DFT results

r²SCAN predicts that PdAsS (P2_13) has a CIELAB lightness L* of 69, a CIE 1976 a* coordinate of 8, a CIELAB yellow-blue coordinate b* of -6 and a CIELAB chroma of 10.
r2SCAN+rVV10 shifted to the HSE06 gap predicts that Tl4Ce3S8 (R-3m) has a zero-frequency electronic refractive index of 2.79, an electronic contribution to the dielectric constant of 7.80, an index of refraction at 589 nm of 3.05, a long-wavelength Δn of 0.000, a birefringence value (Δn) at λ = 589 nm of 0.033 and a threshold energy for direct absorption of 1 per micrometer of 0.98 eV.
r²SCAN gives CrMnRu4Ga2 (P4/mmm) an E_f of -0.3 eV atom⁻¹.
r²SCAN gives Ni14RuIr (Amm2) a calculated bandgap energy of 0.0 eV.
r²SCAN gives NaFeTiS3 (P2_1/m) a mh* along b of 2.2 m_0, a hole effective mass at 10 degrees from the crystallographic a direction of 6.2 m_0 and a valence-band hole effective mass at an angle of 10° to the reciprocal axis c* of 23 m_0.
r²SCAN predicts that PtAg3 (Pm-3m) has an optical absorption per unit volume of a small spherical particle in water between 400 and 700 nm of 23 μm²/μm³ and an optical absorption per unit volume of a small spherical particle in water between 700 and 1350 nm of 5.6 μm²/μm³.
r2SCAN+U predicts that Ac2NiO4 (I4/mmm) has a calculated Eg (direct) of 2.61 eV and a calculated SOC-corrected band gap of 2.19 eV.
r²SCAN predicts that Pb2Cu(AsO4)2 (C2/m) has a separation of the two highest valence bands in the VBM spin channel of 0.28 eV.
r²SCAN predicts that BaSi6 (Im-3m) (remark: metallic, and in good metals electrons carry most of the heat) has a Pugh ratio (K/G) of 5.20, a vl of 5.41 km s⁻¹, a sound velocity vT (shear mode) of 2.12 km s⁻¹, a Debye-averaged speed of sound of 2.40 km s⁻¹, a Debye temperature of 255 K and a theoretical minimum κL of 0.68 W/(m·K).
r²SCAN gives Ge2ON2 (Cmc2_1) a conduction-band effective mass of 0.32 m_0.
r²SCAN predicts that KNa2ThF8 (I-4m2) has a PDOS(EF) of thorium 6d orbitals per eV per atom of Th of 0.005, a PDOS(EF) of thorium 5f orbitals per eV per atom of Th of 0.014 and a PDOS(EF) of fluorine 2p orbitals per eV per atom of F of 0.91.
r²SCAN predicts that BaSr2Zn6Al3 (P4/mmm) (remark: metallic, and in good metals electrons carry most of the heat) has a Pugh ratio (K/G) of 1.41, a vl of 4.27 km s⁻¹, a sound velocity vT (shear mode) of 2.58 km s⁻¹, a Debye-averaged speed of sound of 2.85 km s⁻¹, a Debye temperature of 298 K and a theoretical minimum κL of 0.65 W/(m·K).